r²SCAN predicts that the zinc-blende phase of GaN in which zinc substitution for 18.8% of the cations is compensated by vacancies on 6.25% of the nitrogen sublattice (stress-free, one quasi-random Ga39Zn9N45 cell) (remark: not checked against measurements) has a unit-cell parameter a of 4.545 Å.
ωB97M-V/SMD//B3LYP-D4 gives the acidic hydrolysis of Si(OH)₂F-F with H₃O⁺ in aqueous solution (Si–F bond scission) (3 further explicit waters, etchant at 1 mol/L, associative path) (remark: this method missed its lab check; the change with temperature is unreliable; probably too high, as the hydronium must stay beside the bond) a Gibbs energy of activation at 80 °C taken as the largest increase from the reactants or any preceding minimum of 103.2 kJ mol⁻¹, a base-10 logarithm of the per-bond Eyring rate in s⁻¹ at 80 °C and an etchant concentration of 1 mol L⁻¹ of -2.4, a Gibbs energy of activation at 160 °C taken as the largest increase from the reactants or any preceding minimum of 121.6 kJ mol⁻¹ and a base-10 logarithm of the per-bond Eyring rate in s⁻¹ at 160 °C and an etchant concentration of 1 mol L⁻¹ of -1.7.
r²SCAN gives an interstitial Rh in organosilicate glass (SiCOH) with a methyl-to-Si ratio of 1 (charge 0, mean over cells' lowest sites) (remark: this method missed its lab check; the glass is a bond-switching model) a shortest interatomic distance from Rh of 2.03 Å.
harmonic transition-state theory on rev-vdW-DF2 predicts that the reaction Al(N(CH3)2)2(acac)* → Al(N(CH3)2)(acac)* + N(CH3)2* on Al/Ir-terminated IrAl(110) (acac: acetylacetonate) (remark: this method missed its lab check on barriers) has a base-10 logarithm of the forward reaction rate constant in s⁻¹ at 200 °C of 6.2, a base-10 logarithm of the forward reaction rate constant in s⁻¹ at 300 °C of 7.5, a base-10 logarithm of the forward reaction rate constant in s⁻¹ at 400 °C of 8.4, a log10 of the reverse reaction rate per site in s⁻¹ at unit coverages and 300 °C of 2.2 and a log10 of the reactive sticking coefficient at 300 °C of 0.0.
rev-vdW-DF2//r2SCAN+rVV10 gives the etch step (*N)SiF3 + HF(g) + H2O(g) → *NH + H2O(g) + SiF4(g) (HF breaking the last Si-N back bond, with H2O as the proton's relay; once the site has reacted with 2 HF; the site also has a dative bond to *NH2) on amorphous Si3N4 with 4.3 NH2 and 4.3 NH per nm² (at the Si that starts bonded to F at 1.61, F at 1.61, F at 1.63, N at 1.72 and N at 2.15 Å, whose 1.72 Å bond breaks, 1.16 nm² cell) (remark: not checked against measurements; one patch of a glass that a learned potential made; one site of one small amorphous model; the surface is metastable, as it has a lower form) a total binding energy of the two coadsorbed reactants relative to the free molecules and surface (negative if bound) of -1.10 eV.
r2SCAN-D4//ωB97X-D3(BJ) gives the ionizing collision of an electron with a free NbOBr molecule producing NbO + Br⁺ + 2e (remark: not checked against measurements) a thermodynamic energy threshold E_thr at 0 K of 15.73 eV.
harmonic transition-state theory on rev-vdW-DF2 gives the reaction RuO(dmbd)* → Ru(dmbd)* + O* on Ru(0001) (dmbd: 2,3-dimethylbutadiene) (remark: this method missed its lab check on barriers) a base-10 logarithm of the forward reaction rate constant in s⁻¹ at 200 °C of 11.1, a base-10 logarithm of the forward reaction rate constant in s⁻¹ at 300 °C of 11.3, a base-10 logarithm of the forward reaction rate constant in s⁻¹ at 400 °C of 11.5 and a log10 of the reverse reaction rate per site in s⁻¹ at unit coverages and 300 °C of 6.2.
HSE06 predicts that O-site As in monoclinic hafnium dioxide in #14 (charge 0, spin 1/2, on the O site with 3 Hf at a mean 2.08 Å, about C1 symmetry, nucleus: As with 4 Hf at 2.46 to 2.79 Å and 3 O at 2.59 to 2.79 Å, part of the defect and with the most spin) (remark: this charge is never the stable one) has an eQV_zz/h at the ⁷⁵As nucleus of 272 MHz, an EFG asymmetry parameter η of 0.47, a net spin within the atom's Voronoi cell of 0.573 electrons, a N_s↑ − N_s↓ in the atom's PAW sphere of 0.007 electrons, a local p-channel spin population (PAW-sphere projection) of 0.333 electrons and a d-orbital spin population in the atom's PAW sphere of 0.004 electrons.
PBEsol + Boltzmann transport gives bcc W(110) with 7.9 N atoms per nm², deposited at random and annealed (mean of 2 samples, 114 Å² surface cell) (remark: the same calculation in r2SCAN missed its lab check) a 1 - p (0 for a specular surface) of 0.626, a current-direction-averaged slope of film resistivity versus inverse thickness per surface, thick-film limit of 8.40 μΩ cm nm, a surface-scattering contribution to the resistivity–thickness product per surface, thick-film limit, current along [001] of 10.48 μΩ cm nm and a surface-scattering contribution to the resistivity–thickness product per surface, thick-film limit, current along [1-10] of 6.32 μΩ cm nm.
harmonic transition-state theory on RPBE//rev-vdW-DF2 predicts that cyclo[CCCHCHCH]* -> CCHCHCHC* on Al/Ni-terminated NiAl(110) has a base-10 logarithm of the forward reaction rate constant in s⁻¹ at 200 °C of 5.2, a base-10 logarithm of the forward reaction rate constant in s⁻¹ at 300 °C of 6.6, a base-10 logarithm of the forward reaction rate constant in s⁻¹ at 400 °C of 7.5 and a log10 of the reverse rate coefficient in s⁻¹ at 300 °C of 6.2.
PBE0-D3(BJ)/SMD//B3LYP-D4 gives the aqueous reaction H2O2 + InCl2(AsH2)(H2O) → H2O + InCl2(OAsH2)(H2O) (undissociated molecules at 1 mol/L in pure water, no explicit solvent) (remark: checked against only a few measurements) a Gibbs free energy change for the reaction at 25 °C of -241.0 kJ mol⁻¹.
LAK on r2SCAN geometries gives an O atom (bonded to 2 Ga and 1 Zn; to 3 Ga without the defect; 2.59 Å from the defect) at an O vacancy holding one H (charge -1; as H on metal; the missing O was bonded to 3 Ga; nearest metals In at 1.6 Å, Zn at 1.7 Å, In at 2.6 Å, Ga at 2.7 Å and Zn at 3.9 Å) in amorphous mixed oxide of indium, gallium and zinc in the atomic proportions 1:2:1 (remark: such values missed their lab check; a learned potential made the glass; metals trap two of the electrons, and in HSE06 such forms are almost never as stable as charge +1) a ¹⁷O quadrupolar coupling constant C_Q of 4.38 MHz.
HSE06 ΔSCF on r2SCAN+rVV10 geometries gives a C atom (bonded to H, N and C, and to Si of the surface; one of 2 alike) of intact adsorbed pyrrole on bare Si(100) p(2×2) surface with tilted dimers (coverage 0.85 per nm²) (remark: not checked against measurements) a core-level C 1s binding-energy shift (relative to C bonded to H, N and C in gaseous pyrrole) of -0.97 eV.
r²SCAN gives an In atom (bonded to 5 O; 3.00 Å from the defect) at interstitial H (charge +1; as a hydroxyl; nearest metals Zn at 2.4 Å, Ga at 2.5 Å, Zn at 2.7 Å, Zn at 2.7 Å and Zn at 2.7 Å) in amorphous In-Ga-Zn oxide (In:Ga:Zn = 1:1:4) (remark: not checked against measurements; a learned potential made the glass; includes a lasting rearrangement of the glass; without the cell's charged background, about 0.2 eV higher per unit of positive charge; with the core hole its sign may differ) an initial-state In 1s core-level binding energy shift relative to the In average in the defect-free film of -0.17 eV and an initial-state ΔBE(In 1s) vs. the same atom without the defect of 0.07 eV.
LAK on r2SCAN geometries gives an O atom (bonded to 2 In and 2 Zn; 3.19 Å from the defect) at an O vacancy holding one H (charge -1; as H on metal; the missing O was bonded to 2 In and 2 Zn; nearest metals In at 1.7 Å, Zn at 1.9 Å, Zn at 2.0 Å, Zn at 2.6 Å and Zn at 3.3 Å) in amorphous mixed oxide of indium, gallium and zinc in the atomic proportions 1:1:2 (remark: such values missed their lab check; a learned potential made the glass; it may ionize in a larger cell; metals trap two of the electrons, and in HSE06 such forms are almost never as stable as charge +1; includes a lasting rearrangement of the glass) a ¹⁷O quadrupolar coupling constant C_Q of -1.92 MHz.
a collision-limit estimate on r2SCAN-D4//PBE0-D3(BJ) predicts that the gas-phase reaction Sc(thd)3 → Sc(thd)2 + thd (thd: 2,2,6,6-tetramethyl-3,5-heptanedionato) (remark: not checked against measurements; the functionals disagree widely) has a common logarithm of an upper bound on the high-pressure-limit rate constant in s⁻¹ at 200 °C of -27.8, a common logarithm of an upper bound on the high-pressure-limit rate constant in s⁻¹ at 300 °C of -19.1 and a common logarithm of an upper bound on the high-pressure-limit rate constant in s⁻¹ at 400 °C of -13.0.